Calculated properties

Task: estimate the DFT (r2SCAN) result for tetragonal platinum tin antimonide Pt7SnSb2 in I4/mmm.
Answer: electron occupation of the 5s subshell per antimony atom 1.6, centroid of the occupied Sb 5s PDOS (E_F = 0) -10.79 eV, electron occupation of the 5p subshell per antimony atom 3.3 and centroid of the occupied Sb 5p PDOS (E_F = 0) -4.97 eV

Q: What does r2SCAN+rVV10 give for triclinic C12H10BrCuN6 in P-1?
A: The electron occupation of the 1s subshell per hydrogen atom is 0.6, the band center ε_1s − E_VBM of occupied H states is -7.45 eV, the electron occupation of the 4p subshell per bromine atom is 5.7 and the band center ε_4p − E_VBM of occupied Br states is -2.31 eV.

Q: What does DFT (r2SCAN) give for monoclinic silver copper sulfide AgCuS4 in P2/c?
A: The electron occupation of the 4d subshell per silver atom is 9.8, the centroid of the occupied Ag 4d PDOS (E_F = 0) is -3.79 eV, the electron occupation of the 3d subshell per copper atom is 9.5, the centroid of the occupied Cu 3d PDOS (E_F = 0) is -3.55 eV, the electron occupation of the 3p subshell per sulfur atom is 4.4 and the centroid of the occupied S 3p PDOS (E_F = 0) is -3.99 eV.

Q: What does DFT (r2SCAN) give for cubic zirconium antimonide Zr4Sb3 in I-43d?
A: The electron occupation of the 4d subshell per zirconium atom is 3.2, the centroid of the occupied Zr 4d PDOS (E_F = 0) is -2.23 eV, the electron occupation of the 5s subshell per antimony atom is 1.5, the centroid of the occupied Sb 5s PDOS (E_F = 0) is -10.33 eV, the electron occupation of the 5p subshell per antimony atom is 3.6 and the centroid of the occupied Sb 5p PDOS (E_F = 0) is -3.69 eV.

Q: What does DFT (r2SCAN) give for monoclinic lanthanum yttrium nitride La5YN5 in C2/m?
A: The electron occupation of the 2p subshell per nitrogen atom is 4.0 and the centroid of the occupied N 2p PDOS (E_F = 0) is -2.68 eV.

Task: estimate the r2SCAN+rVV10 result for triclinic C16H16O4S in P-1.
Answer: electron occupation of the 3p subshell per sulfur atom 1.7 and band center ε_3p − E_VBM of occupied S states -6.42 eV

Q: What does r2SCAN+rVV10 give for cubic bismuth zinc sulfide Bi2ZnS4 in Fd-3m?
A: The electron occupation of the 6s subshell per bismuth atom is 2.0, the band center ε_6s − E_VBM of occupied Bi states is -9.80 eV, the electron occupation of the 6p subshell per bismuth atom is 2.1, the electron occupation of the 3d subshell per zinc atom is 10, the band center ε_3d − E_VBM of occupied Zn states is -6.51 eV and the electron occupation of the 3p subshell per sulfur atom is 4.8.

Task: estimate the DFT (r2SCAN) result for LiSbTeO6 in P-31c.
Answer: electron occupation of the 5s subshell per antimony atom 0.7, band center ε_5s − E_VBM of occupied Sb states -7.69 eV, electron occupation of the 5p subshell per antimony atom 1.1, band center ε_5p − E_VBM of occupied Sb states -4.28 eV, electron occupation of the 5s subshell per tellurium atom 0.7 and band center ε_5s − E_VBM of occupied Te states -9.34 eV